When orthorhombic ZnSb (single point on the r2SCAN geometry) is calculated with G₀W₀@r²SCAN, the computed energy band gap is 0.6 eV. Measurements on it find a band gap of 0.56 eV.